## V_O with 2 N substituting for 2 adjacent O, near the amorphous Al2O3/amorphous InGaZnO4 interface, 0.4 Å into the amorphous Al2O3 from interface 2
r2SCAN results
remark: one site in one model; shallow levels aren't counted; a nearby site is lower; a lower state of another sort isn't counted; the defect moves or rebonds away from this site; includes a wider rearrangement of the stack
stable charge with the Fermi level at the VBM of amorphous InGaZnO4: 4 e
stable charge with the Fermi level at the CBM of amorphous InGaZnO4: 2 e

## S-decorated O vacancy near the interface of amorphous SiO2 on amorphous InGaZnO4, 0.8 Å into the amorphous InGaZnO4 from interface 1
HSE06 results
remark: one site in one model; shallow levels aren't counted; includes a wider rearrangement of the stack
stable charge with the Fermi level at the VBM of amorphous InGaZnO4: 4 e
stable charge with the Fermi level at the CBM of amorphous InGaZnO4: 0.00 e